With PET-OMat-S (machine-learned potential), we obtain for Rb2TlI3 [Immm] (+1.5% biaxial strain in the (001) plane) a cell volume per atom of 51 Å³ per atom. With PBEsol, we obtain for HfTi3C2 [Pm] a cell volume per atom of 14 Å³ per atom. Calculations on Mg2PdGa3 [Pmm2] with r2SCAN+rVV10 yield a cell volume per atom of 17 Å³ per atom. With HISS, we obtain for YPdP [No. 194] (+2% (0001) biaxial strain) a cell volume per atom of 19 Å³ per atom. Calculations on GaSbS2 [No. 13] with r2SCAN yield a cell volume per atom of 22 Å³ per atom. Calculations on gamma′-trinickel aluminide (+2% uniaxial strain parallel to [001]) with vdW-DF2 yield a cell volume per atom of 12 Å³ per atom. Calculations on ScMnAsO [No. 129] (+1% (001) biaxial strain) with CHGNet 0.3.0 (machine-learned potential) yield a cell volume per atom of 16 Å³ per atom. With AM05, we obtain for CaAg2GeS4 [No. 23] (+0.75% uniaxial strain parallel to [100]) a cell volume per atom of 21 Å³ per atom. Calculations on SnSbO2I [No. 107] with SevenNet-0 (machine-learned potential) yield a cell volume per atom of 22 Å³ per atom. With r2SCAN, we obtain for Ag2ZnSiS4 [Pmn21] a cell volume per atom of 21 Å³ per atom. With AM05+SOC, we obtain for Ba2SrMg [F-43m] a cell volume per atom of 45 Å³ per atom. Calculations on ZrAl [No. 123] with PBEsol yield a cell volume per atom of 19 Å³ per atom. With vdW-DF3-opt1, we obtain for TiCuAl [No. 194] a cell volume per atom of 14 Å³ per atom. Calculations on HfTaVC2 [No. 5] with PET-MAD-S 1.6 (machine-learned potential) yield a cell volume per atom of 13 Å³ per atom. Calculations on ScInO3 [No. 31] with r2SCAN yield a cell volume per atom of 11 Å³ per atom. With OFR2, we obtain for Na4GaI5 [No. 12] a cell volume per atom of 32 Å³ per atom. Calculations on PtPd2Zn [Pmmm] with vdW-DF-cx yield a cell volume per atom of 14 Å³ per atom. With BLYP, we obtain for RbCdSbBr3Cl3 [No. 1] (+0.8% uniaxial strain parallel to [100]) a cell volume per atom of 40 Å³ per atom. With HISS, we obtain for MgLuZn [No. 189] (remark: doubtful: it relaxed to a cell whose proportions differ from the given one's by over 8%) a cell volume per atom of 22 Å³ per atom. With CHGNet 0.3.0 (machine-learned potential), we obtain for CuInSSe [No. 24] (-0.75% uniaxial strain parallel to [001]) a cell volume per atom of 23 Å³ per atom. With PET-MAD-S 1.6+D3(BJ) (machine-learned potential), we obtain for PbCd4TeSe4 [Cm] a cell volume per atom of 31 Å³ per atom. With PBEsol, we obtain for SrSn2Te3 [C2/m] a cell volume per atom of 33 Å³ per atom. With PBEsol, we obtain for CdGaAlSSe3 [P1] a cell volume per atom of 25 Å³ per atom. Calculations on Pd6In3Tl2Ga [No. 65] with r2SCAN+SOC yield a cell volume per atom of 18 Å³ per atom.